Cd on Zr's site in monoclinic ZrO2 (P21/c) (charge -1, spin 1/2, about C1 symmetry) was studied in r2SCAN on HSE06 geometries (remark: this charge is never the stable one), where its sum of Cd atomic spin populations equals 0.02 electrons, its sum of O atomic spin populations equals 1.01 electrons and its sum of Zr atomic spin populations equals -0.03 electrons.

A Cd(Si) center in alpha-quartz silica (spin-3/2 center with charge +1 and roughly C1 symmetry) was studied in DFT-HSE06 (remark: a lower, rearranged state exists), where its sum of Cd atomic spin populations equals 0.00 electrons, its sum of O atomic spin populations equals 3.00 electrons and its sum of Si atomic spin populations equals -0.01 electrons.